Calculated properties

TASK predicts that extra H atom at an interstitial site near the amorphous Al2O3/amorphous SiO2 interface (3.0 Å from interface 1 in a-Al2O3, bonded to 1 O for q = +1 and to 2 Al for q = -1) (remark: one site in one model; shallow levels aren't counted; its depth differs with its charge) has a lowest-formation-energy charge state with the Fermi level at the valence band edge of amorphous Al2O3 of 1 e and a stable charge state with the Fermi level at the conduction band minimum of a-Al2O3 of -1 e.